Simulation summary

transition-state theory on optB88-vdW//r2SCAN+rVV10 predicts that the reaction [C4H9O3P]H* + MoOCl4 → [C4H9O3P]MoOCl3* + HCl at a full inhibitor layer of butylphosphonic acid (bound by BuPO3H2 → PC4H10O3* + ½ H2; 5.6 per nm²), less one molecule per cell, on clean (100)-oriented TiN surface (at a gas pressure of 10 Pa, in a 1.78 nm² simulation cell) (remark: not checked against measurements; each molecule is taken to wait as the bound ion; the adsorbed precursor is ionized, so this holds only at about one per cell; with estimated vibrations) has a log10 of the net rate per site in s⁻¹ at 250 °C, ignoring competing reactions of -4.5, a log10 of the net rate per site in s⁻¹ at 400 °C, ignoring competing reactions of -1.4 and a log10 of the net rate per site in s⁻¹ at 550 °C, ignoring competing reactions of -1.2.